Calculated properties

## rhombohedral Mg2SnSiO6 (R3, #146)
rigid-ion Morse (force field) results
GH: 74.30 GPa
Hill Young's modulus EH: 193.5 GPa
C11: 328.6 GPa
C12: 140.4 GPa
C13: 76.69 GPa
C33: 252.6 GPa

## orthorhombic InB2N2P (Imm2, #44)
r2SCAN meta-GGA results
remark: doubtful: it includes the strain energy of another functional's geometry
ΔHf: -0.53 eV/atom

## monoclinic CoPt3Ge2Si2 (Pm, #6)
DFT (PBE) results
ρ: 11.53 g/cm³
mean nearest-neighbour distance: 2.386 Å
lattice parameter a: 5.508 Å
unit-cell parameter b: 3.609 Å
c-axis length: 6.128 Å
β angle of the conventional unit cell: 90.18 deg

## SnSiO4 (C2221)
DFT (PBE) results
compression modulus: 14 GPa

## trigonal Pb2ZnS2Se (P-3m1, #164)
RPBE results
computed VBM–CBM gap: 0.00 eV

## AuGaSeTe (R3m)
r²SCAN+D3(BJ) results
ρ: 7.758 g/cm³
mean nearest-neighbour distance: 2.520 Å
lattice parameter a: 3.780 Å
c-axis length: 24.56 Å
average distance from the Au site to its 4 nearest neighbors: 2.642 Å

## GaAlSb2 (P2/m)
PET-OMat-S (machine-learned potential) results
minimum optical phonon frequency ω_min at the Γ point (imaginary modes negative): 34.44 cm-1

## trigonal Al4TeSe2S (P3m1, #156)
PBE+D3(BJ) results
ρ: 3.514 g/cm³
mean nearest-neighbour distance: 2.472 Å
lattice parameter a: 3.770 Å
c-axis length: 16.34 Å
average distance from the Al site to its 4 nearest neighbors: 2.498 Å